Calculated properties

compound; symmetry; method; remark; formation energy per atom [eV per atom]
MnPt2Co9; P-3m1; r²SCAN; doubtful: it includes the strain energy of another functional's geometry; -0.04